β-Si3N4 [P63/m], C on Si's site next to Ge on Si's site, charge +1, spin 1/2, about C1 symmetry, nucleus: Si with 4 N at 1.73 Å, 1.73 Å from the atom with the most spin by HSE06 (remark: the isotropic part lacks core polarization) → ²⁹Si HFC Axx (principal value of smallest magnitude) 30.9 MHz, intermediate-magnitude principal value of the ²⁹Si hyperfine tensor 31.7 MHz, largest-magnitude principal component of A(²⁹Si) 32.9 MHz
4H-carborundum [P63mc, no. 186], complex formed by a vanadium-for-silicon substitution and a phosphorus-for-carbon substitution, 4H polytype, charge 0, spin 1, on the quasi-cubic site of C and the quasi-cubic site of Si, about C3v symmetry, nucleus: Si with 4 C at 1.84 to 1.90 Å, 3.17 Å from the atom with the most spin, mean of 6 alike by HSE06 (remark: the isotropic part lacks core polarization) → ²⁹Si HFC Axx (principal value of smallest magnitude) -5.44 MHz, intermediate-magnitude principal value of the ²⁹Si hyperfine tensor -5.94 MHz, largest-magnitude principal component of A(²⁹Si) -7.43 MHz
quartz (silicon(IV) oxide) [P3221, no. 154], iridium-for-silicon substitution, charge -2, spin 1/2, about C1 symmetry, nucleus: Si with 4 O at 1.58 to 1.65 Å, 2.96 Å from the atom with the most spin by HSE06 (remark: the isotropic part lacks core polarization) → ²⁹Si HFC Axx (principal value of smallest magnitude) -8.54 MHz, intermediate-magnitude principal value of the ²⁹Si hyperfine tensor -9.27 MHz, largest-magnitude principal component of A(²⁹Si) -13.3 MHz
ZrSiO4 [I41/amd], La on Zr's site next to Y on Zr's site, charge 0, spin 1, about C1 symmetry, nucleus: Si with 4 O at 1.60 to 1.62 Å, 6.5 Å from the atom with the most spin by HSE06 (remark: the defect's images may have set the spin's place; the isotropic part lacks core polarization) → ²⁹Si HFC Axx (principal value of smallest magnitude) 15.4 MHz, intermediate-magnitude principal value of the ²⁹Si hyperfine tensor 15.7 MHz, largest-magnitude principal component of A(²⁹Si) 16.0 MHz